Calculated properties

According to PBEsol, harmonic, B2 NiGa in Pm-3m has a lowest non-acoustic phonon frequency at Γ using the PBEsol functional (negative values denote imaginary modes) of 213 cm-1, a GGA-PBEsol frequency of the top Gamma-point phonon excluding the LO shift of 213 cm-1, a min ω_ph(q) over cell-doubling q (PBEsol, < 0 if imaginary) of 76 cm-1, a largest imaginary phonon frequency from PBEsol (shown as negative, 0 if none) of 0 cm-1, a maximum phonon frequency (PBEsol) of 249 cm-1 and an average phonon wavenumber in GGA-PBEsol of 156 cm-1. According to PBEsol, harmonic, MgPtAl2 in Cmcm (element: Pt) has a lowest non-acoustic phonon frequency at Γ using the PBEsol functional (negative values denote imaginary modes) of 89 cm-1, a GGA-PBEsol frequency of the top Gamma-point phonon excluding the LO shift of 325 cm-1, a min ω_ph(q) over cell-doubling q (PBEsol, < 0 if imaginary) of 51 cm-1, a largest imaginary phonon frequency from PBEsol (shown as negative, 0 if none) of 0 cm-1, a maximum phonon frequency (PBEsol) of 347 cm-1 and an average phonon wavenumber in GGA-PBEsol of 206 cm-1.